Calculated properties

compound  symmetry  case  theory  remark  result
Cs2Sb2OTe3  P1  -  DFT-r2SCAN  without LO-TO splitting  ω_max(Γ) 539 1/cm
Pt7Ni2  P-31m  at 5 GPa  DFT-HSE06  -  DOS within ~0.2 eV of E_F 0.500 states/eV per atom; maximum atom-resolved spin moment 1.476 Bohr magnetons
Pd3In  Pmmn  -  r²SCAN-L  -  volume per atom 16.4 Å³ per atom
ordered Mg0.5Cd0.5PbAs2  I-4  -  SevenNet-l3i5 (machine-learned potential)  -  G_VRH 12.75 GPa; aggregate Young's modulus Y (VRH) 35.22 GPa; elastic constant C11 60.56 GPa; elastic constant C12 43.28 GPa; elastic constant C13 42.70 GPa; elastic constant C33 65.05 GPa